Calculated properties

formula, symmetry, system, theory, remark, result
CdZn7Se2Te6, Pmm2, +0.8% biaxial strain in the (010) plane, PBEsol, doubtful, "average ε_∞ 8.889; n_avg (long-wavelength limit, mean over directions) 2.981"
orthorhombic La2YNi2, Cmmm, -, BEEF-vdW, -, volume per atom 25.5 A^3/atom
orthorhombic Ag4Al3, Immm, under biaxial strain of -1% in the (001) plane, BEEF-vdW, -, electronic DOS in a window of about ±0.2 eV centered on the Fermi energy 0.271 states/eV per atom; E_strained − E_unstrained 1.432 meV/atom; average of the two in-plane principal stresses (tension taken as positive) -1.223 GPa
cubic Mg7Ga, Fm-3m, -, r2SCAN, -, electronic DOS in a window of about ±0.2 eV centered on the Fermi energy 0.403 states/eV per atom